{"compound": "AlB2-type HfB2", "space_group": "P6/mmm", "system": "W substituting for Hf, 1 in 8", "method": "DFT (LDA)", "density of states within about 0.4 eV of the Fermi level [states/eV per atom]": 0.160}
{"compound": "(11-20) H6 Li1 Rb2 Rh1 surface", "space_group": "P-3m1, no. 164", "system": "5.9 Å film", "method": "DFT-HSE06", "surface energy [J/m²]": 0.29}
{"compound": "O6 Ru1 Ti2 V1", "space_group": "R3, no. 146", "system": "neutral Vac_Ti (site 2 of 2), 40-atom cell", "method": "r2SCAN+rVV10", "density of states within about 0.4 eV of the Fermi level [states/eV per atom]": 0.186, "spin polarisation near the Fermi level [%]": 82.41, "net spin moment of the cell [μB]": 8, "largest spin moment on one atom [μB]": 1.636}
{"compound": "(110) Ga1 La2 Rh2 surface", "space_group": "Cmce, no. 64", "system": "7.6 Å film", "method": "r2SCAN+SOC", "work function [eV]": 3.07}
{"compound": "C4 Ta1 Ti3", "space_group": "Cmmm, no. 65", "system": "neutral V_C (next to 1 Ta and 5 Ti), 48-atom cell", "method": "r2SCAN+SOC", "density of states within about 0.4 eV of the Fermi level [states/eV per atom]": 0.224}
{"compound": "(101) Au2 In1 Mg3 surface", "space_group": "P4/mmm, no. 123", "system": "9.4 Å film", "method": "HSE03+SOC", "work function [eV]": 3.87}
{"compound": "C2 In1 Pb1 Ta4", "space_group": "Amm2, no. 38", "method": "DFT-PBEsol", "volume [Å³ per atom]": 15.7}
{"compound": "magnesium gallate (MgGa2O4)", "space_group": "R3m, no. 160", "method": "DFT-r2SCAN", "static permittivity": 10.0, "experiment": "MgGa2O4 (spinel, Fd-3m): static permittivity = 9.3 (maximum value among ceramics)"}
{"compound": "Al1 Ga1 P1 Sb1", "space_group": "Pm, no. 6", "method": "DFT-r2SCAN", "hole mass (harmonic mean over directions) [m_e]": 0.209, "shear modulus (Hill average) [GPa]": 40.82, "Young's modulus (Hill average) [GPa]": 102.0, "energy of mixing from Ga2PSb and Al2PSb in the Pmn21 structure [meV/atom]": 3.153, "Poisson's ratio (Hill average)": 0.250, "Vickers hardness (empirical estimate) [GPa]": 6.163}
{"compound": "O7 Sn2 Zn3", "space_group": "Cmc21, no. 36", "system": "neutral V_Sn, 48-atom cell, from the pure elements", "method": "DFT-HSE06", "remark": "doubtful: it includes the strain energy of another functional's geometry", "defect formation energy [eV]": 11.45}
{"compound": "As1 F5 Fr2 O1", "space_group": "I4mm, no. 107", "system": "neutral V_Fr, 36-atom cell", "method": "v2-sregTM", "net spin moment of the cell [μB]": 1.01, "largest spin moment on one atom [μB]": 0.253}
{"compound": "B1 Hf5 N4", "space_group": "I4/m, no. 87", "system": "C_N, 1 in 12", "method": "r2SCAN+D3(BJ)", "substitution energy [eV]": 1.42}
{"compound": "Cu2 Hg1 Sn1 Te4", "space_group": "I-42m, no. 121", "system": "Na_Hg, 1 in 4", "method": "r2SCAN+SOC", "substitution energy [eV]": -0.94}
{"compound": "(10-11) S3 Sr4 surface", "space_group": "R-3m, no. 166", "system": "10.9 Å film", "method": "DFT-PBEsol", "density of states within about 0.2 eV of the Fermi level [states/eV per atom]": 0.368}
{"compound": "Ga2 Sb1 Zr5", "space_group": "Fmmm, no. 69", "system": "Sn_Sb, 1 in 4", "method": "BEEF-vdW", "density of states within about 0.4 eV of the Fermi level [states/eV per atom]": 1.159}
{"compound": "InAl3B2P6", "space_group": "P1", "system": "Sn substituting for In, 1 in 4", "method": "DFT-PBEsol", "substitution energy [eV]": 0.76}
{"compound": "(110) Al5 Ni1 Rh2 Ru2 surface", "space_group": "P4mm, no. 99", "system": "8.4 Å film", "method": "DFT-HSE06", "calculated band gap [eV]": 0.00}
{"compound": "Ca5CoO6", "space_group": "C2/m", "method": "HISS", "calculated widest gap near the Fermi level [eV]": 5.536, "calculated gap between filled and empty levels [eV]": 5.536, "largest spin moment on one atom [μB]": 2.764}
{"compound": "Al3 Fe4 Ta1", "space_group": "P4/mmm, no. 123", "system": "neutral V_Al (next to 5 Al, 8 Fe and 1 Ta), 32-atom cell", "method": "DFT-HSE06", "density of states within about 0.4 eV of the Fermi level [states/eV per atom]": 0.374, "spin polarisation near the Fermi level [%]": -15.14, "largest spin moment on one atom [μB]": 3.004}
{"compound": "(101) tetragonal dichromium boride surface", "system": "8.1 Å film", "method": "DFT-HSE06", "calculated band gap [eV]": 0.00, "experiment": "bulk Cr2B (tetragonal, I4/mcm): band gap = 0 eV (metallic, no gap)"}
{"compound": "In1 Pt8", "space_group": "I4/mmm, no. 139", "method": "DFT-r2SCAN", "energy of formation [eV per atom]": -0.19}
{"compound": "LuTaO4", "space_group": "P21/c", "method": "DFT-r2SCAN", "lattice constant a [Å]": 7.481, "lattice constant b [Å]": 5.239, "lattice constant c [Å]": 7.486}
{"compound": "InGeO3", "space_group": "P-31m", "system": "Al substituting for Ge, 1 in 6", "method": "N12-SX", "calculated gap between filled and empty levels [eV]": 1.348, "net spin moment of the cell [μB]": 1, "largest spin moment on one atom [μB]": 0.246}
{"compound": "Nb3 S4", "space_group": "P63/m, no. 176", "system": "Ag_Nb, 1 in 12", "method": "optB88-vdW", "remark": "doubtful: it includes the strain energy of another functional's geometry", "substitution energy [eV]": 3.04}
{"compound": "MgTiAu4", "system": "(010) film, about 9 Å thick ({001} on the underlying tetragonal axes), with Cu for the outermost Au", "method": "DFT-r2SCAN", "remark": "doubtful", "work function [eV]": 4.51}
{"compound": "Cd4HgS3Se2", "space_group": "Imm2", "system": "(010) surface, 10.5 Å film", "method": "DFT-HSE06", "ionization potential [eV]": 6.34}
{"compound": "indium tantalate (InTaO4)", "space_group": "I41md, no. 109", "method": "DFT-r2SCAN", "onset of strong absorption (10 per μm) [eV]": 4.498, "reflectance at 589 nm [%]": 14.64, "refractive index at 589 nm": 2.240, "extinction coefficient at 589 nm": 0.000, "refractive index at 193 nm": 1.788}
{"compound": "La2RuSi", "space_group": "R3m", "system": "(11-20) surface, 10.4 Å film", "method": "DFT-r2SCAN", "density of states within about 0.2 eV of the Fermi level [states/eV per atom]": 0.886}
{"compound": "BaPtTeO6", "space_group": "P312", "method": "r2SCAN+rVV10", "mean electron mass [electron masses]": 1.46}
{"compound": "As1 Ba2 Ge1 Pt6", "space_group": "R-3m, no. 166", "method": "HISS", "density of states within about 0.2 eV of the Fermi level [states/eV per atom]": 0.335}
{"compound": "Ge1 La1 Ta1", "system": "thin (100)-oriented layer, about 8 Å thick (on the ordered crystal's own axes), with Ce for the outermost La", "method": "DFT-PBEsol", "remark": "doubtful", "density of states within about 0.2 eV of the Fermi level [states/eV per atom]": 1.984}
{"compound": "(110) Cr1 Mn1 Ru1 Sb1 surface", "space_group": "F-43m, no. 216", "system": "4.3 Å film", "method": "DFT-PBEsol", "remark": "doubtful: the cells may be in different spin or electronic states, so their differences needn't come from the stated change", "spin polarisation near the Fermi level [%]": 23.23}